DFT results

Within r²SCAN, zinc succinate (No. 5) is found to have a second-order elastic constant C46 of 1.1 GPa.
Within r2SCAN+U, GaSnMoO6 (No. 102) is found to have a hull distance of 14 meV atom⁻¹, a mass per unit volume of 6.35 g/cm³ and an energy of formation including the spin-orbit interaction of -2.009 eV per atom.
Within HSE06 + spin-orbit coupling, InAsS (No. 11) is found to have an electrical conductivity divided by relaxation time (undoped, third-best conducting axis, 300 K) of 5.4 ×10¹⁸ per Ω m s, an electrical conductivity divided by relaxation time (undoped, third-best conducting axis, 600 K) of 9.2 ×10¹⁸ per Ω m s and an electrical conductivity divided by relaxation time (undoped, third-best conducting axis, 900 K) of 14 ×10¹⁸ per Ω m s.
Electron carriers in Ba3AsN (No. 12) was studied in r2SCAN + spin-orbit coupling, where its thermoelectric power at room temperature and a carrier density of 1e+18 cm⁻³ equals -441 uV/K, its thermoelectric power at room temperature and a carrier density of 1e+19 cm⁻³ equals -254 uV/K, its thermoelectric power at room temperature and a carrier density of 1e+20 cm⁻³ equals -120 uV/K and its thermoelectric power at room temperature and a carrier density of 1e+21 cm⁻³ equals -44 uV/K.
LaRhSn (No. 189) was studied in r²SCAN, where its electron-phonon resistivity at 300 K equals 120 μΩ·cm.
Within HSE06 + spin-orbit coupling, electron carriers in BaSn2O3 (No. 15) is found to have a thermoelectric power at room temperature and a carrier density of 1e+18 cm⁻³ of -577 uV/K, a thermoelectric power at room temperature and a carrier density of 1e+19 cm⁻³ of -379 uV/K, a thermoelectric power at room temperature and a carrier density of 1e+20 cm⁻³ of -183 uV/K and a thermoelectric power at room temperature and a carrier density of 1e+21 cm⁻³ of -32 uV/K.
Within r2SCAN+U, CuCr(PO4)2 (P21/m) (at 300 K) is found to have a heat-carrier mean free path (median) of 44 nm, a thermal-conductivity-weighted median phonon group velocity of 3.6 km/s and a median heat-carrier lifetime of 12 ps.
Within r2SCAN+rVV10, Rb3Ru2Cl9 (P63/mmc) (at 300 K) is found to have a third-order force as a percentage of the second-order force for classical thermal displacements of 20, a four-phonon scattering as a percentage of all scattering of heat-carrying phonons of 17 and a coherences' conductivity κC as a percentage of total lattice thermal conductivity of 21.